HSE06 with spin-orbit coupling gives Bi2 Cd1 Sn1 (space group I-42d, #122) a HSE06 band gap reduction due to spin-orbit coupling of 0.00 eV.
HSE06 with spin-orbit coupling predicts that La1 Pb1 S1 (space group Pmmn, #59) has a HSE06 band gap reduction due to spin-orbit coupling of 0.00 eV.